First-principles data

europium(III) vanadate in I41/a / DFT (r2SCAN) / ΔHf: -2.97 eV atom⁻¹
Mo2CrB2H in P4/mbm / DFT (r2SCAN) / largest atomic magnetic moment: 1.49 Bohr magnetons / μ0M: 0.00 T / magnitude of the spin polarisation of the Fermi-level density of states: 0.0 % / lowest energy among non-FM spin configurations, referenced to FM: -3 meV per magnetic atom
Li3MnCl6 in C2 / r²SCAN+U / magnetic moment per atom: 0.40 μB/atom
potassium palladium arsenide K2PdAs2 in Cmcm, start: r²SCAN / GW (G0W0@r²SCAN) / calculated electronic band gap: 1.27 eV
lanthanum gallium arsenide La6Ga2As7 in R-3, spin polarisation off / DFT (r2SCAN) / ΔHf: -1.50 eV atom⁻¹
BaSrCu4O8 in Cmmm / DFT (r2SCAN) / average volume per atom: 14.7 Å^3/atom
Mn3FeSiAs in Pmm2 / DFT (r2SCAN) / average volume per atom: 14.2 Å^3/atom
mercury gold sulfide Hg3Au2S4 in Ccce / r²SCAN+rVV10 / ΔHf: -0.14 eV atom⁻¹
NaB5C in P4/nmm / DFT-PBE / magnetic moment per atom: 0.00 μB/atom
zirconium platinum gallium antimonide Zr2Pt2GaSb in Pmn21 / r²SCAN+D3 / average volume per atom: 20.5 Å^3/atom
lithium yttrium selenide LiYSe2 in R-3m / DFT (r2SCAN) / reaction energy for release of solid selenium: 3.15 eV per Se atom / first-step mass loss due to Se release: 6.2 %
vanadium phosphorus triselenide in R-3 / HSE06+D3 / ΔHf: -0.71 eV atom⁻¹
Cs2PdAs2 in Cmcm / HSEsol / average volume per atom: 33.0 Å^3/atom
sodium indium fluoride NaInF4 in I41/amd / r²SCANh / magnetic moment per atom: 0.00 μB/atom
Fe3AsO6 in P1 / DFT (r2SCAN) / ΔHf: -1.43 eV atom⁻¹
PNH3I3 in Cm / optB86b-vdW / D_calc: 3.99 g/cm3 / energy above the lowest-energy combination of other phases: 71 meV/atom